AlGa2P2Sb (space group Imm2), (100) facet, 8.0 Å thick film by DFT (LDA) -> ionization potential 5.41 eV